Computed values

Compound	Space group	Case	Method	Result
tetragonal Sr4Sb2O	I4mm	H interstitial defect (H_i)	the study of a defect (r2SCAN, against HSE06's band edges)	defect's formation energy in mid-gap, under the growth that favours it 1.20 eV
(010) orthorhombic Zn3CdAs2Cl2 surface	Pmc2_1	-	r2SCAN+rVV10	surface energy 0.48 J/m2